Relaxed structures from a DFT study of CH2CC adsorbed on Al/Ru-terminated RuAl(110)

They can include metastable forms and reference structures, such as a clean host or a free molecule. Learned potentials proposed many of the starting structures, and made any amorphous part.

A slab (Al32C3H2Ru32), relaxed in rev-vdW-DF2 with the first 32 atoms held:
69
Lattice="10.3674 0 0 -3.4558 9.7744 0 0 0 25" pbc="T T F"
Ru 0.864 1.222 6
Al 3.456 1.222 6
Ru 6.048 1.222 6
Al 8.639 1.222 6
Al 0 3.665 6
Ru 2.592 3.665 6
Al 5.184 3.665 6
Ru 7.776 3.665 6
Ru -0.864 6.109 6
Al 1.728 6.109 6
Ru 4.32 6.109 6
Al 6.912 6.109 6
Al -1.728 8.553 6
Ru 0.864 8.553 6
Al 3.456 8.553 6
Ru 6.048 8.553 6
Al 0 0 8.116
Ru 2.592 0 8.116
Al 5.184 0 8.116
Ru 7.776 0 8.116
Ru -0.864 2.444 8.116
Al 1.728 2.444 8.116
Ru 4.32 2.444 8.116
Al 6.912 2.444 8.116
Al -1.728 4.887 8.116
Ru 0.864 4.887 8.116
Al 3.456 4.887 8.116
Ru 6.048 4.887 8.116
Ru -2.592 7.331 8.116
Al 0 7.331 8.116
Ru 2.592 7.331 8.116
Al 5.184 7.331 8.116
Ru 0.842 1.234 10.216
Al 3.431 1.207 10.195
Ru 6.023 1.206 10.178
Al 8.635 1.208 10.244
Al 0.016 3.682 10.214
Ru 2.603 3.664 10.211
Al 5.182 3.705 10.223
Ru 7.79 3.654 10.225
Ru -0.866 6.125 10.197
Al 1.728 6.111 10.223
Ru 4.311 6.122 10.222
Al 6.894 6.092 10.237
Ru 6.047 8.545 10.229
Al -1.72 8.565 10.209
Ru 0.871 8.554 10.207
Al 3.464 8.561 10.196
Al 6.673 2.449 12.174
Ru 2.6 0.009 12.313
Al 5.165 0.017 12.334
Al 1.654 2.446 12.34
Ru 4.19 2.458 12.271
Al -1.681 4.898 12.293
Ru 0.892 4.92 12.308
Ru -2.548 7.329 12.291
Ru 2.655 7.391 12.294
Al -3.422 9.745 12.299
Ru 7.763 0.055 12.446
Ru 9.481 2.469 12.404
Al 3.478 4.936 12.352
Ru 6.103 4.881 12.435
Al 0.045 7.341 12.351
Al 5.233 7.327 12.356
C 7.995 1.642 13.598
C 8.037 2.965 13.885
C 7.231 4.075 14.342
H 7.785 4.913 14.782
H 6.365 3.794 14.959

A slab (Al32C3H2Ru32), relaxed in rev-vdW-DF2 with the first 32 atoms held:
69
Lattice="10.3674 0 0 -3.4558 9.7744 0 0 0 25" pbc="T T F"
Ru 0.864 1.222 6
Al 3.456 1.222 6
Ru 6.048 1.222 6
Al 8.639 1.222 6
Al 0 3.665 6
Ru 2.592 3.665 6
Al 5.184 3.665 6
Ru 7.776 3.665 6
Ru -0.864 6.109 6
Al 1.728 6.109 6
Ru 4.32 6.109 6
Al 6.912 6.109 6
Al -1.728 8.553 6
Ru 0.864 8.553 6
Al 3.456 8.553 6
Ru 6.048 8.553 6
Al 0 0 8.116
Ru 2.592 0 8.116
Al 5.184 0 8.116
Ru 7.776 0 8.116
Ru -0.864 2.444 8.116
Al 1.728 2.444 8.116
Ru 4.32 2.444 8.116
Al 6.912 2.444 8.116
Al -1.728 4.887 8.116
Ru 0.864 4.887 8.116
Al 3.456 4.887 8.116
Ru 6.048 4.887 8.116
Ru -2.592 7.331 8.116
Al 0 7.331 8.116
Ru 2.592 7.331 8.116
Al 5.184 7.331 8.116
Ru 0.866 1.22 10.208
Al 3.458 1.213 10.207
Ru 6.047 1.221 10.21
Al 8.643 1.233 10.201
Al -0.01 3.659 10.201
Ru 2.579 3.652 10.195
Al 5.184 3.666 10.217
Ru 7.768 3.671 10.226
Ru -0.863 6.109 10.209
Al 1.728 6.107 10.221
Al 6.911 6.108 10.217
Ru 0.878 8.543 10.226
Al -1.719 8.553 10.207
Al 3.458 8.553 10.22
Ru 6.056 8.57 10.195
Ru 4.317 6.111 10.268
Al 0.002 0.011 12.343
Ru 2.58 0.008 12.3
Al 5.186 0.002 12.342
Ru 7.79 0.06 12.279
Al 1.718 2.438 12.343
Ru 4.298 2.41 12.295
Ru 9.501 2.445 12.307
Al 6.885 2.465 12.332
Al 3.371 4.814 12.313
Ru 0.812 4.853 12.28
Al 8.61 4.905 12.333
Al -0.001 7.327 12.341
Ru -2.568 7.362 12.294
Al 5.224 7.435 12.313
Ru 6.004 4.918 12.398
Ru 2.562 7.353 12.423
C 4.838 5.743 13.668
C 3.777 6.493 13.959
C 2.748 7.219 14.604
H 1.961 6.647 15.103
H 3.025 8.148 15.109

A slab (Al32C3H2Ru32), relaxed in rev-vdW-DF2 with the first 32 atoms held:
69
Lattice="10.3674 0 0 -3.4558 9.7744 0 0 0 25" pbc="T T F"
Ru 0.864 1.222 6
Al 3.456 1.222 6
Ru 6.048 1.222 6
Al 8.639 1.222 6
Al 0 3.665 6
Ru 2.592 3.665 6
Al 5.184 3.665 6
Ru 7.776 3.665 6
Ru -0.864 6.109 6
Al 1.728 6.109 6
Ru 4.32 6.109 6
Al 6.912 6.109 6
Al -1.728 8.553 6
Ru 0.864 8.553 6
Al 3.456 8.553 6
Ru 6.048 8.553 6
Al 0 0 8.116
Ru 2.592 0 8.116
Al 5.184 0 8.116
Ru 7.776 0 8.116
Ru -0.864 2.444 8.116
Al 1.728 2.444 8.116
Ru 4.32 2.444 8.116
Al 6.912 2.444 8.116
Al -1.728 4.887 8.116
Ru 0.864 4.887 8.116
Al 3.456 4.887 8.116
Ru 6.048 4.887 8.116
Ru -2.592 7.331 8.116
Al 0 7.331 8.116
Ru 2.592 7.331 8.116
Al 5.184 7.331 8.116
Ru 0.845 1.238 10.229
Al 3.452 1.217 10.204
Ru 6.04 1.221 10.214
Al 8.62 1.195 10.193
Al 0.014 3.686 10.223
Ru 2.592 3.673 10.224
Al 5.193 3.667 10.215
Ru 7.797 3.654 10.229
Ru -0.857 6.112 10.224
Al 1.739 6.125 10.157
Ru 4.321 6.106 10.207
Al 6.908 6.104 10.204
Al 3.451 8.547 10.226
Ru 6.049 8.545 10.214
Al -1.73 8.562 10.215
Ru 0.86 8.553 10.207
Ru 2.597 0.018 12.305
Al 1.783 2.44 12.319
Ru 4.344 2.404 12.297
Ru 6.062 4.899 12.305
Al 8.617 4.939 12.319
Ru 2.526 7.238 12.298
Al 5.123 7.333 12.349
Ru 7.729 7.342 12.297
Al 1.749 9.718 12.349
Ru 4.316 9.771 12.305
Al 0.003 0.003 12.366
Al 6.912 2.448 12.366
Ru 9.497 2.435 12.382
Al 3.506 4.842 12.353
Ru 0.891 4.927 12.42
Al -0.06 7.365 12.353
C 0.057 3.751 13.654
C -0.589 2.839 14.45
C -0.841 2.484 15.716
H 8.913 1.616 15.958
H -0.43 3.066 16.546

A slab (Al32C3H2Ru32), relaxed in rev-vdW-DF2 with the first 32 atoms held:
69
Lattice="10.3674 0 0 -3.4558 9.7744 0 0 0 25" pbc="T T F"
Ru 0.864 1.222 6
Al 3.456 1.222 6
Ru 6.048 1.222 6
Al 8.639 1.222 6
Al 0 3.665 6
Ru 2.592 3.665 6
Al 5.184 3.665 6
Ru 7.776 3.665 6
Ru -0.864 6.109 6
Al 1.728 6.109 6
Ru 4.32 6.109 6
Al 6.912 6.109 6
Al -1.728 8.553 6
Ru 0.864 8.553 6
Al 3.456 8.553 6
Ru 6.048 8.553 6
Al 0 0 8.116
Ru 2.592 0 8.116
Al 5.184 0 8.116
Ru 7.776 0 8.116
Ru -0.864 2.444 8.116
Al 1.728 2.444 8.116
Ru 4.32 2.444 8.116
Al 6.912 2.444 8.116
Al -1.728 4.887 8.116
Ru 0.864 4.887 8.116
Al 3.456 4.887 8.116
Ru 6.048 4.887 8.116
Ru -2.592 7.331 8.116
Al 0 7.331 8.116
Ru 2.592 7.331 8.116
Al 5.184 7.331 8.116
Ru 0.871 1.222 10.214
Al 3.459 1.227 10.204
Ru 6.066 1.205 10.229
Al 8.659 1.249 10.193
Al 0.004 3.671 10.226
Ru 2.595 3.665 10.207
Al 5.185 3.656 10.215
Ru 7.773 3.673 10.214
Ru -0.866 6.112 10.207
Al 1.716 6.093 10.157
Ru 4.312 6.106 10.224
Al 6.915 6.114 10.204
Ru 0.863 8.545 10.224
Al 3.442 8.533 10.223
Al -1.738 8.551 10.215
Ru 6.026 8.565 10.229
Ru 2.567 0.04 12.297
Al 5.128 0.004 12.319
Ru -0.861 2.448 12.305
Ru 4.314 2.426 12.305
Al 1.706 2.5 12.349
Al -1.668 4.886 12.349
Ru 6.093 4.877 12.297
Ru 0.929 4.98 12.298
Al 5.205 7.28 12.319
Ru 7.76 7.32 12.305
Ru 7.781 0.009 12.382
Al 6.908 2.442 12.366
Al 3.515 4.854 12.353
Ru 2.564 7.292 12.42
Al -0.052 7.376 12.353
Al 6.91 9.77 12.366
C 3.396 8.469 13.654
C 4.039 9.382 14.45
C 4.288 9.739 15.716
H 8.356 0.833 15.959
H 3.876 9.158 16.546

A slab (Al32C3H2Ru32), relaxed in rev-vdW-DF2 with the first 32 atoms held:
69
Lattice="10.3674 0 0 -3.4558 9.7744 0 0 0 25" pbc="T T F"
Ru 0.864 1.222 6
Al 3.456 1.222 6
Ru 6.048 1.222 6
Al 8.639 1.222 6
Al 0 3.665 6
Ru 2.592 3.665 6
Al 5.184 3.665 6
Ru 7.776 3.665 6
Ru -0.864 6.109 6
Al 1.728 6.109 6
Ru 4.32 6.109 6
Al 6.912 6.109 6
Al -1.728 8.553 6
Ru 0.864 8.553 6
Al 3.456 8.553 6
Ru 6.048 8.553 6
Al 0 0 8.116
Ru 2.592 0 8.116
Al 5.184 0 8.116
Ru 7.776 0 8.116
Ru -0.864 2.444 8.116
Al 1.728 2.444 8.116
Ru 4.32 2.444 8.116
Al 6.912 2.444 8.116
Al -1.728 4.887 8.116
Ru 0.864 4.887 8.116
Al 3.456 4.887 8.116
Ru 6.048 4.887 8.116
Ru -2.592 7.331 8.116
Al 0 7.331 8.116
Ru 2.592 7.331 8.116
Al 5.184 7.331 8.116
Ru 0.88 1.222 10.232
Al 3.459 1.2 10.247
Ru 6.052 1.239 10.204
Al 8.656 1.223 10.21
Al 0.021 3.665 10.218
Ru 2.599 3.66 10.232
Al 5.191 3.683 10.206
Ru 7.785 3.659 10.206
Ru -0.901 6.073 10.155
Ru 4.274 6.133 10.22
Al 6.871 6.081 10.192
Ru 0.889 8.543 10.234
Ru 6.072 8.546 10.216
Al -1.71 8.576 10.221
Al 3.487 8.597 10.184
Al 1.703 6.086 10.265
Al -0.278 7.204 12.165
Ru 7.869 0.025 12.304
Ru -0.826 2.47 12.303
Ru 4.334 2.506 12.302
Al 6.948 2.455 12.342
Al 3.427 4.924 12.321
Ru 6.029 4.884 12.318
Al 8.605 4.872 12.336
Al 5.094 7.321 12.34
Ru 7.629 7.318 12.263
Al 0.113 0.034 12.356
Al 5.327 0.155 12.387
Al 1.759 2.432 12.359
Ru 2.539 7.434 12.352
Ru -0.678 9.678 12.431
Ru 0.832 4.931 12.501
C 0.786 8.454 13.418
C 1.201 7.224 13.866
C 0.826 5.997 14.494
H 1.628 5.449 15.002
H -0.118 5.995 15.054
